Simulation summary

Compound  Symmetry  Theory  Density of states N(E) averaged over approximately EF ± 0.4 eV [states/eV per atom]
TiMoSe2Te2  P3m1  LDA+SOC  0.431